Calculated properties

TiCoGe2 (P4/nmm), neutral Ti vacancy, 32-atom cell, from the pure elements; vdW-DF2 (remark: doubtful: it includes the strain energy of another functional's geometry); formation energy 1.44 eV
ilmenite-type ZnTiO3 (#148), iridium incorporated on the titanium sublattice (Ir_Ti), 1 in 8; HSE06; substitution energy 8.28 eV
La2CuZn4Al3 (#115), neutral copper-on-aluminum antisite (Cu_Al) (5-fold site), 30-atom cell; HSE06; density of states within about 0.4 eV of the Fermi energy 0.425 states/eV per atom
Ba2RuO2Se2(010) (#12), 4.0 Å film; HSE06; calculated band gap 1.40 eV